{"compound": "NiAs-type scandium monotelluride", "space_group": "P6_3/mmc", "method": "r2SCAN+SOC", "remark": "doubtful", "Fermi velocity averaged over the Fermi surface [10⁵ m/s]": 2.989}
{"compound": "InAgAuSn", "space_group": "I-4m2", "method": "AM05", "remark": "doubtful", "Fermi velocity averaged over the Fermi surface [10⁵ m/s]": 9.743}